DFT results

[optB86b-vdW on r²SCAN geometries] CZr (Fm-3m), lithium diffusing by the vacancy mechanism, substitutional on the Zr site, paired with V_Zr (remark: not checked against measurements; activation energies built on it missed their lab check): Em (3D) = 4.90 eV, maximum saddle-point energy of the dopant-moving jumps, with the lowest dopant–vacancy pair as zero = 4.34 eV